Formula	Space group	Theory	Result
In3Ir2NiY3	P-62m	r2SCAN	interband ε2 (3 eV) 13; interband ε2 (5 eV) 7.7
Te3Zr2	P2_1/m	r²SCAN+rVV10	interband ε2 (0.5 eV) 51; interband ε2 (0.75 eV) 38; interband ε2 (1 eV) 20; interband ε2 (1.25 eV) 9.7; interband ε2 (1.5 eV) 8.1; interband ε2 (2 eV) 8.7
BRh3	Imm2	r2SCAN	interband ε2 (3 eV) 13; interband ε2 (5 eV) 6.3
Ca2Cu3AlSi4	P-4m2	r2SCAN	interband ε2 (3 eV) 17; interband ε2 (5 eV) 7.9
CuGaPt4	C2/m	r2SCAN	interband ε2 (3 eV) 11; interband ε2 (5 eV) 6.3
AgAl	P-6m2	r2SCAN	interband ε2 (3 eV) 12; interband ε2 (5 eV) 3.6
AlNb2Ti6	C2/m	r2SCAN	interband ε2 (3 eV) 17; interband ε2 (5 eV) 7.0
B2Ni3Y	P6/mmm	r2SCAN	interband ε2 (3 eV) 9.2; interband ε2 (5 eV) 8.5
BLa2Ni6	R-3m	r2SCAN	interband ε2 (3 eV) 19; interband ε2 (5 eV) 8.5
GaInPd14	P4/mmm	r2SCAN	interband ε2 (3 eV) 10; interband ε2 (5 eV) 5.6
Y2Pt2Ge	C2/c	r2SCAN	interband ε2 (3 eV) 9.8; interband ε2 (5 eV) 8.7
Pt2RhTe6	C2/m	r²SCAN+rVV10	interband ε2 (0.5 eV) 20; interband ε2 (0.75 eV) 14; interband ε2 (1 eV) 16; interband ε2 (1.25 eV) 20; interband ε2 (1.5 eV) 17; interband ε2 (2 eV) 19
Ir3Nb	Pm-3m	r2SCAN	interband ε2 (3 eV) 41; interband ε2 (5 eV) 14
MnZn	P4/nmm	r2SCAN	interband ε2 (3 eV) 15; interband ε2 (5 eV) 9.0
AgGaSn2	P4/mmm	r2SCAN	interband ε2 (3 eV) 11; interband ε2 (5 eV) 2.3
AuPt3Th4	Imm2	r2SCAN	interband ε2 (3 eV) 8.3; interband ε2 (5 eV) 9.9
CPSe2Y4	P2/m	r2SCAN	interband ε2 (0.5 eV) 1.9; interband ε2 (0.75 eV) 1.8; interband ε2 (1 eV) 1.1; interband ε2 (1.25 eV) 0.66; interband ε2 (1.5 eV) 0.61; interband ε2 (2 eV) 5.1
AuTa2S4	Imm2	r2SCAN	interband ε2 (0.5 eV) 0.69; interband ε2 (0.75 eV) 0.13; interband ε2 (1 eV) 0.04; interband ε2 (1.25 eV) 0.08; interband ε2 (1.5 eV) 0.11; interband ε2 (2 eV) 6.1
AuGa3La2	Pmm2	r2SCAN	interband ε2 (3 eV) 9.2; interband ε2 (5 eV) 10
B2Rh5Sc2Zr	P4/mbm	r2SCAN	interband ε2 (0.5 eV) 55; interband ε2 (0.75 eV) 50; interband ε2 (1 eV) 29; interband ε2 (1.25 eV) 22; interband ε2 (1.5 eV) 19; interband ε2 (2 eV) 16
IrRuTaZn	F-43m	r2SCAN	interband ε2 (3 eV) 25; interband ε2 (5 eV) 12
AlGe4La2Pt3	P-4m2	r2SCAN	interband ε2 (0.5 eV) 57; interband ε2 (0.75 eV) 27; interband ε2 (1 eV) 24; interband ε2 (1.25 eV) 19; interband ε2 (1.5 eV) 16; interband ε2 (2 eV) 15
As3Sc10Si3	P-62m	r2SCAN	interband ε2 (0.5 eV) 41; interband ε2 (0.75 eV) 29; interband ε2 (1 eV) 20; interband ε2 (1.25 eV) 13; interband ε2 (1.5 eV) 19; interband ε2 (2 eV) 15
Ca5Au2Ga2	Cmce	r2SCAN	interband ε2 (3 eV) 3.3; interband ε2 (5 eV) 6.5